Simulation summary

1. O vacancy near the amorphous Al2O3/β-Ga2O3(-201) interface, 1.1 Å into the β-Ga2O3 from interface 1, at a site bonded to 3 Ga: HSE (remark: one site in one model; a metastable level; not converged with the cell's size; this method missed its lab check) ε(+2/+1) above the β-Ga2O3 valence band maximum 2.77 eV, transition level below conduction band of β-Ga2O3 (+2/+1) 1.42 eV, (+2/+1) charge transition level above the VBM of amorphous Al2O3 2.09 eV, trap level (+2/+1) below EC of a-Al2O3 3.35 eV